Crystal & Space group & System & Method & Remark & Highest optical phonon frequency at Γ [cm-1] \\
\hline
TaSiC$_2$ & P3m1, No. 156 & - & PBE & without LO-TO splitting & 835 \\
InGaSSe & - & sheet, +1.5% biaxial strain in its plane & PET-OMat-S+D3(BJ) (machine-learned potential) & without LO-TO splitting & 287 \\